crystal & symmetry & case & theory & remark & result & measured \\
\hline
Cr₂YSi₂ & I4/mmm & j: 0.5, double counting: fixed, bands: pbesol, kelvin: 600 & PBEsol+DMFT at 600 K with J = 0.5 eV and a fixed double counting & - & magnetic-ion share of the DMFT DOS at the gap edge where that share is smaller (0 if gapless or if a wide band sets the gap) 0.00 % & - \\
V₂O₅ & F4̄3m & - & GW (G₀W₀@r²SCAN) & - & calculated bandgap 1.65 eV & V2O5 (Pmmn): band gap 2.35 eV \\
Al₄Mo₃B₂ & Cmmm & - & r2SCAN meta-GGA & - & ρ 6.03 g cm⁻³; decomposition energy ΔEd (compound minus competing phases) 73 meV atom⁻¹; cohesive energy (E_coh) 5.22 eV per atom; total density of states (TDOS) at EF 0.37 per eV per atom & - \\
Mn₉Li₃O₁₆ & C2 & - & r²SCAN+U & - & volume 10.3 Å3/atom & - \\
FeMnBiSrO₆ & R3 & - & r²SCAN+U & - & ρ 7.15 g cm⁻³; decomposition energy ΔEd (compound minus competing phases) 8 meV atom⁻¹ & - \\
Co2Rh3 & P-3m1 & - & r2SCAN meta-GGA & - & E_f 0.04 eV per atom & - \\
InAuBaO₄ & C2/c & - & r2SCAN meta-GGA & - & ρ 7.85 g cm⁻³; decomposition energy ΔEd (compound minus competing phases) 63 meV atom⁻¹; cohesive energy (E_coh) 4.38 eV per atom & - \\
NO2 & Pnma & (211) surface & r²SCAN+rVV10 & perhaps lowered by a distortion & surface energy per unit area 0.18 J m⁻² & - \\
Bi₂ZrY₂Se & P6₃/mmc & (101̄6)-oriented surface & r2SCAN meta-GGA & - & surface energy per unit area 0.91 J m⁻² & - \\
GaYSr₃N₄ & P1̄ & no spin & r2SCAN meta-GGA & - & volume 17.5 Å3/atom & - \\
Ra4ThMo2O12 & R-3m & - & r2SCAN meta-GGA & - & calculated Eg (direct) 2.95 eV & - \\
Co4Ni5 & I4/mmm & double counting: fixed, bands: r2scan, kelvin: 600 & r²SCAN+DMFT at 600 K with a fixed double counting, paramagnetic & - & Eg (DMFT, paramagnetic) 0.0 eV; largest long-lived local moment along one axis in paramagnetic DMFT 0.84 Bohr magnetons; max. local √⟨m_z²⟩ (DMFT) 1.60 Bohr magnetons & - \\
Al₂CoMn₅Ta₄ & P4̄m2 & (110)-oriented surface & r2SCAN meta-GGA & - & surface energy per unit area 2.36 J m⁻² & - \\
Co₂ZnO₄ & Imma & no spin & r²SCAN+U & - & volume 9.4 Å3/atom & - \\
Sn₂NiTe₃ & P6₃/mmc & - & r²SCAN+rVV10 & - & magnetization M 0.00 Bohr magnetons per atom & - \\
Zr₃O & R3̄m & - & r2SCAN meta-GGA & - & E_f -1.47 eV per atom & - \\
Sb & Imma & - & r²SCAN+D4 & - & ρ 6.62 g cm⁻³; decomposition energy ΔEd (compound minus competing phases) 9 meV atom⁻¹; total density of states (TDOS) at EF 0.07 per eV per atom & Sb (rhombic): density 6.62 g/cm³ \\
IrAu₂O₃ & C2/m & - & r2SCAN meta-GGA & - & volume 13.8 Å3/atom & - \\
GaFe₃Zn₇Ag₇O₃F₂₇ & P3 & - & HSE06 hybrid DFT & - & calculated Eg (direct) 2.87 eV & - \\
CeCoPN & P4/nmm & - & r²SCAN+rVV10 & - & ρ 6.71 g cm⁻³; cohesive energy (E_coh) 5.64 eV per atom; total density of states (TDOS) at EF 0.307 per eV per atom & - \\
Cs4Mg3F10 & Cmce & - & r2SCAN meta-GGA & - & calculated bandgap 7.35 eV & - \\
BiRuO3(OH)2 & Cc & - & r2SCAN meta-GGA & - & bulk elastic modulus 69 GPa & - \\
Ir₃WSi₄ & P6̄m2 & - & r2SCAN meta-GGA & - & volume 14.1 Å3/atom & - \\
Ru₃CoY₂ & R3̄m & - & r2SCAN meta-GGA & - & magnetization M 0.14 Bohr magnetons per atom & - \\